Computed values

1. Sc4Ni2PtZn [R-3m]: DFT (r2SCAN) dip position in the reflection spectrum 420 nm, dip reflectance 34 %
2. CuZn2In [P21/m]: DFT (r2SCAN) dip position in the reflection spectrum 670 nm, dip reflectance 78 %
3. ordered BaMg₀.₅Zn₀.₅ [P4/mmm, #123]: DFT (r2SCAN) dip position in the reflection spectrum 690 nm, dip reflectance 46 %
4. NiPd₂AuAl₄ [R-3m, #166]: DFT (r2SCAN) dip position in the reflection spectrum 650 nm, dip reflectance 38 %
5. TlAmS₂ [R-3m, #166]: r²SCAN+rVV10 dip position in the reflection spectrum 400 nm, dip reflectance 22 %
6. MgIn₂Bi₂ [Cm, #8]: r²SCAN+rVV10 dip position in the reflection spectrum 740 nm, dip reflectance 60 %
7. Pt₂In₃ [P-3m1, #164]: DFT (r2SCAN) dip position in the reflection spectrum 490 nm, dip reflectance 51 %
8. sodium thallide [P6₃/mmc, #194]: DFT (r2SCAN) dip position in the reflection spectrum 480 nm, dip reflectance 53 %
9. RhPdGaAl [P4mm]: DFT (r2SCAN) dip position in the reflection spectrum 450 nm, dip reflectance 35 %
10. Ba₂Pd₂Bi [C2/c, #15]: r²SCAN+rVV10 dip position in the reflection spectrum 400 nm, dip reflectance 37 %
11. Ba3SrZn4 [P4/mmm]: DFT (r2SCAN) dip position in the reflection spectrum 660 nm, dip reflectance 54 %
12. YPtGe [P-6m2, #187]: DFT (r2SCAN) dip position in the reflection spectrum 400 nm, dip reflectance 32 %